When hexagonal HfZr4N(21-30) surface in P63/mmc is calculated with DFT (r2SCAN), the work function is 3.26 eV.
We ran DFT (r2SCAN) on rhombohedral Hf2Os3Al(11-23) surface in R-3m and found that its work function is 4.39 eV.
We ran DFT (r2SCAN) on the (01-15) surface of Ta2NbC2 in R-3m and found that its work function is 4.05 eV.
We ran DFT (r2SCAN) on trigonal Mg2Al7(2-1-11) surface in P-31m and found that its work function is 3.92 eV.
We ran DFT (r2SCAN) on hexagonal Hf3V2Ge3(10-10) surface in P63/mcm and found that its work function is 4.84 eV.
When monoclinic La3Mg7Sn4(112) surface in C2/m is calculated with r2SCAN+rVV10, the work function is 3.69 eV.
We ran DFT (r2SCAN) on tetragonal Y2Rh2In(310) surface in P4/mbm and found that its work function is 3.63 eV.
When tetragonal LaPt2Al2(103) surface in I4/mmm is calculated with DFT (r2SCAN), the work function is 3.74 eV.
When tetragonal Er2CuAl(110) surface in P4/mmm is calculated with r2SCAN+rVV10, the work function is 3.63 eV.
We ran r2SCAN+rVV10 on orthorhombic HfNi3(102) surface in Pmmn (spin-restricted) and found that its work function is 4.58 eV.
We ran DFT (r2SCAN) on hexagonal Sc6NiTe2(10-10) surface in P-62m and found that its work function is 3.36 eV.
When orthorhombic Ba2AgZn3(102) surface in Fmmm is calculated with DFT (r2SCAN), the work function is 2.53 eV.
When orthorhombic Ce3Ag4Sn4(114) surface in Immm is calculated with DFT (r2SCAN), the work function is 3.81 eV.
We ran DFT-PBEsol on rhombohedral Nb6Cr7(01-15) surface in R-3m (spin-restricted) and found that its work function is 4.17 eV.
We ran DFT (r2SCAN) on cubic V6CoSi(211) surface in Pm-3 (spin-restricted) and found that its work function is 4.21 eV.
We ran DFT (r2SCAN) on cubic MgRh2Si(110) surface in Fm-3m and found that its work function is 4.37 eV.